First-principles data

Q: What does HSE06-D3(BJ)//r2SCAN+rVV10 give for the reaction O-Si(SiCl3)Cl2* + OH → O-Si(SiCl3)Cl(OH)* + Cl (ligand's substitution by a radical; following O-H* + Si2Cl6 → O-Si(SiCl3)Cl2* + HCl; the grafted Si is bonded to one O of the surface; SiCl3 = trichlorosilyl) on SiO2(101) (α-cristobalite, 4.9 single silanols/nm²) (in-plane supercell area of 1.63 nm²) (remark: not checked against measurements; a barrierless path may exist)?
A: The E(TS) − E(adsorbed reactants) is 0.05 eV, the saddle-point energy relative to the reactant asymptote is -0.08 eV, the backward activation energy from the adsorbed product complex is 0.84 eV and the overall energy barrier including desorption (largest rise from any state to a subsequent one) is 0.21 eV.

Q: What does HSE06-D3(BJ)//r2SCAN+rVV10 with a ωB97M-V cluster correction give for the reaction N-H* + Sn(iPr)(NMe2)3 → N-Sn(iPr)(NMe2)2* + HNMe2 (first ligand exchange) on β-Si3N4(0001) with NH2 at 6.0 × 10¹⁴ cm⁻² and NH at 6.0 × 10¹⁴ cm⁻² (in-plane supercell area of 1.50 nm²) (remark: r2SCAN+rVV10 missed its lab check on barriers)?
A: The E(TS) − E(adsorbed reactants) is 1.19 eV, the saddle-point energy relative to the reactant asymptote is 0.25 eV and the backward activation energy from the adsorbed product complex is 0.47 eV.

Task: estimate the HSE06-D3(BJ)//r2SCAN+rVV10 with a CCSD(T) cluster correction result for the etch step (*Ge)GeH2F + HCl(g) → *GeH + GeH2ClF(g) (HCl breaking the last Ge-Ge back bond) on Ge(111) with a monolayer of H (one on each outermost Ge atom) (simulation cell of 1.25 nm²) (remark: r2SCAN+rVV10 missed its lab check on barriers).
Answer: E(TS) − E(adsorbed reactants) 1.77 eV, saddle-point energy relative to the separated-reactant asymptote 1.47 eV and backward barrier from the surface-bound products 1.77 eV

Task: estimate the r2SCAN+rVV10 result for the etch step (*Si)(*SiH)Si(OH)2 + OH(g) → Si-O-Si, with the radical bridging the two atoms whose bond has parted (OH• breaking the Si-Si chain bond; once the site has reacted with 1 H2O) on Si(110), with one H on each top Si atom (1.25 nm² cell) (remark: this method missed its lab check on barriers; no saddle was found; semilocal DFT tends to lower or remove radicals' barriers).
Answer: energy barrier from the start of the reaction path 0.00 eV